Simulation summary

With r2SCAN meta-GGA, we obtain for an ordered substitutional alloy with Pb occupying 1/16 of the Ge sites in Ge (Fd-3m, No. 227) (neutral Ge<sub>15</sub>Pb supercell, space group F-43m) (remark: good to about 1 Å³) a volume change per Pb atom (from the pure host) of 16.5 Å³.